Computed values

Ag3AsO3 in R3c, No. 161, +1.5% isotropic strain within the (0001) plane
functional: GGA-PBEsol
average electron effective mass: 1.30 m_0